DFT results

## ordered W₀.₇₅Mo₀.₂₅ (1 1 0) in Fm3̄m
r2SCAN meta-GGA results
surface energy: 3.41 J/m²

## TiWP2 in P-3m1, (10-10) surface
r2SCAN meta-GGA results
surface energy: 1.63 J/m²

## V2GeN in P63/mmc, (20-23) surface
r2SCAN meta-GGA results
surface energy: 1.66 J/m²

## Th₃B₂C₃ (1 1 0) in P2/m
r2SCAN meta-GGA results
surface energy: 1.12 J/m²

## SbF3 in Ama2, (100) surface
r2SCAN+rVV10 results
surface energy: 0.28 J/m²

## K2HgGeSe4 in I-42m, (110) surface
r2SCAN meta-GGA results
surface energy: 0.23 J/m²

## scheelite SrWO₄ (1 1 4) in I4₁/a
r2SCAN meta-GGA results
surface energy: 0.66 J/m²

## β-TeI in C2/m, (100) surface
r2SCAN+rVV10 results
surface energy: 0.19 J/m²

## PtSi₃P₂ (1 0 1) in P1
r2SCAN meta-GGA results
remark: may be polar
surface energy: 1.46 J/m²

## Mn₃Pd₇ (3 1 0) in C2/m
r2SCAN meta-GGA results
surface energy: 1.69 J/m²

## W7Mo in R-3m, (10-10) surface
r2SCAN meta-GGA results
surface energy: 3.65 J/m²

## La₃CuSnSe₇ (0001) in P6₃
r2SCAN meta-GGA results
remark: may be polar
surface energy: 0.60 J/m²